DFT results

crystal & symmetry & case & experimental value & method & result \\
\hline
YTa$_{44}$B$_{90}$ & C2/m, monoclinic & - & - & r2SCAN & net spin moment 0.0 μ_B/atom \\
Hf$_3$GeO$_8$ & I-42m, tetragonal & - & - & an optimally tuned hybrid (PBE-based, with a spin-orbit correction) & min. direct gap minus E$_g$ (optimally tuned hybrid DFT) 0.13 eV \\
Nb4GaC2 & Cmcm & (130) surface & - & the study of adsorption in HSE06+D4 (starting from r²SCAN's structures) & oxygen adsorption energy E$_{ads}$ at the HSE06-D4 level -2.34 eV \\
rock-salt lanthanum monophosphide & Fm-3m, cubic & - & bulk modulus 67 GPa & r²SCAN+rVV10 & bulk modulus B 78 GPa \\
MgAgAs-type LuPtSb & - & - & - & r²SCAN+rVV10 & average volume per atom 23 Å³/atom \\
La2NBr2 & R-3m & (10-14) surface & - & r²SCAN+rVV10 & surface energy γ 0.3 J/m^2 \\
TiZnGa2 & P4/mmm & (101) surface & - & r²SCAN+rVV10 & electron work function 4.2 eV \\
Pt$_2$Sn$_3$ & P6$_3$/mmc, hexagonal & neutral vacant Sn site (Va$_{Sn}$) & - & r2SCAN & total magnetic moment change ΔM upon vacancy formation 0.00 Bohr magnetons \\